Simulation summary

* SiH$_4$ on the pristine bixbyite Y$_2$O$_3$ (111) surface, associative (non-dissociative) adsorption at 0.52 nm⁻²: r²SCAN+rVV10 E$_{def}$(surface) 0.31 eV, E$_{def}$(adsorbate) 1.04 eV, interaction energy of the strained adsorbate and surface in the distortion/interaction analysis -2.17 eV, dispersion component of the adsorption energy from the nonlocal correlation functional -0.18 eV, ΔZPE_ads 0.06 eV, highest-frequency harmonic mode of the adsorbate 2158 cm-1
* W(CO)$_6$ on clean Cu$_2$O(111), associative (non-dissociative) adsorption at 0.81 nm⁻²: r²SCAN+rVV10 (remark: the surface is metastable, as it has a lower form; a bond of the surface opens) E$_{def}$(surface) 3.13 eV, E$_{def}$(adsorbate) 2.38 eV, interaction energy of the strained adsorbate and surface in the distortion/interaction analysis -6.88 eV, dispersion component of the adsorption energy from the nonlocal correlation functional -0.64 eV